Task: estimate the rev-vdW-DF2 result for the surface reaction NH3(ads) → NH2(ads) + H(ads) on Cp-covered Ru(10-15) (1.8 Cp nm⁻²) (surface cell area 1.69 nm²).
Answer: N-H bond length in the transition state (breaking bond) 1.44 Å, magnitude of the imaginary frequency at the transition state in the rigid-slab approximation 1234 cm-1, net Bader charge of the adsorbate at the transition state -0.23 e and zero-point vibrational energy correction to the forward reaction barrier -0.22 eV

Task: estimate the rev-vdW-DF2 result for CNH* → CN* + H*, Al/Cu-terminated θ-CuAl2(101) (remark: a much lower path may exist).
Answer: N-H bond length in the transition state (breaking bond) 1.34 Å, magnitude of the imaginary frequency at the transition state in the rigid-slab approximation 1097 cm-1, net Bader charge of the adsorbate at the transition state -0.76 e and zero-point vibrational energy correction to the forward reaction barrier -0.22 eV

Q: What does rev-vdW-DF2 give for the reaction NH* → H* + N* on Al/Co-terminated CoAl(110) precovered with 6.6 AlCl per nm² (surface cell area 0.91 nm²) (remark: the barrier may be too high, as the path starts above the reactants' lowest state; the layer rearranges into a higher form than its reference, and a lower one may exist)?
A: The N-H bond length in the transition state (breaking bond) is 1.45 Å, the magnitude of the imaginary frequency at the transition state in the rigid-slab approximation is 1251 cm-1, the net Bader charge of the adsorbate at the transition state is -1.49 e and the zero-point vibrational energy correction to the forward reaction barrier is -0.18 eV.

Task: estimate the rev-vdW-DF2 result for NH3(a) → NH2(a) + H(a) on the Mo(321) surface with a preadsorbed chlorine density of 7.2 atoms/nm² (surface cell area 1.11 nm²).
Answer: N-H bond length in the transition state (breaking bond) 1.37 Å, magnitude of the imaginary frequency at the transition state in the rigid-slab approximation 1333 cm-1, net Bader charge of the adsorbate at the transition state -0.26 e and zero-point vibrational energy correction to the forward reaction barrier -0.19 eV

Task: estimate the rev-vdW-DF2 result for the step NH3* + Cl* → NH2* + HCl* on Ni2Al3(10-11) with Al termination.
Answer: N-H bond length in the transition state (breaking bond) 1.78 Å, d(H–Cl) at the transition state for the incipient bond 1.37 Å, magnitude of the imaginary frequency at the transition state in the rigid-slab approximation 164 cm-1, net Bader charge of the adsorbate at the transition state -0.93 e and zero-point vibrational energy correction to the forward reaction barrier -0.14 eV

Q: What does rev-vdW-DF2 give for N2H4* decomposition to NH2NH* and H* on the (111) face of iridium carrying 3.1 acetylacetonate groups per square nanometer (1.61 nm² cell, acac: acetylacetonate) (remark: the layer has a lower arrangement that the search missed; the barrier may be too high, as the path starts above the reactants' lowest state; the search may have missed a lower arrangement of the layer)?
A: The N-H bond length in the transition state (breaking bond) is 1.40 Å, the magnitude of the imaginary frequency at the transition state in the rigid-slab approximation is 1208 cm-1, the net Bader charge of the adsorbate at the transition state is 0.06 e and the zero-point vibrational energy correction to the forward reaction barrier is -0.23 eV.

Task: estimate the rev-vdW-DF2 result for the reaction NH2* + O* -> NH* + OH* on silicon-terminated ZrSi2(021) (axis order c < a < b).
Answer: N-H bond length in the transition state (breaking bond) 1.50 Å, d(H–O) at the transition state for the incipient bond 1.14 Å, magnitude of the imaginary frequency at the transition state in the rigid-slab approximation 629 cm-1, net Bader charge of the adsorbate at the transition state -2.13 e and zero-point vibrational energy correction to the forward reaction barrier -0.13 eV

Q: What does rev-vdW-DF2 give for the surface reaction N2H4(ads) → NH2NH(ads) + H(ads) on Cp-covered Rh(211) (1.7 Cp nm⁻²) (surface cell area 1.78 nm²) (remark: the search may have missed a lower arrangement of the layer)?
A: The N-H bond length in the transition state (breaking bond) is 1.57 Å, the magnitude of the imaginary frequency at the transition state in the rigid-slab approximation is 828 cm-1, the net Bader charge of the adsorbate at the transition state is -0.05 e and the zero-point vibrational energy correction to the forward reaction barrier is -0.25 eV.

Task: estimate the rev-vdW-DF2 result for surface decomposition of NH2* to NH* + H* on the Si termination of Mo5Si3(110).
Answer: N-H bond length in the transition state (breaking bond) 1.43 Å, magnitude of the imaginary frequency at the transition state in the rigid-slab approximation 1218 cm-1, net Bader charge of the adsorbate at the transition state -1.04 e and zero-point vibrational energy correction to the forward reaction barrier -0.18 eV